crystal, space group, method, permittivity at 633 nm (ε1), permittivity at 633 nm (ε2)
Pt3TiY2Si4, P-4m2, r²SCAN, -0.52, 19